DFT results

bixbyite In2O3 (Ia-3), N on O's site next to interstitial F, charge -1, spin 1/2, about C1 symmetry, nucleus: In with 5 O at 2.14 to 2.29 Å and 1 N at 2.18 Å, 2.18 Å from the atom with the most spin | DD-PBE0 on HSE06 geometries (remark: a lower, rearranged state exists; the sign means little, as η is near 1) | quadrupolar coupling constant CQ of ¹¹⁵In 87.6 MHz
InGaZnO4 (P2/m), W on In's site next to a vacancy of Ga, Ga and Zn ordered in rows, charge +2, spin 1, on the In site with 6 O at a mean 2.19 Å, about C1 symmetry, nucleus: In with 6 O at 2.11 to 2.29 Å, 4.99 Å from the atom with the most spin | r2SCAN on HSE06 geometries | quadrupolar coupling constant CQ of ¹¹⁵In 204 MHz | Voronoi atomic spin population ρ -0.001 electrons